DFT results

1. tetragonal PbTiO$_{3}$: GW (G0W0 from PBE) calculated band gap 3.30 eV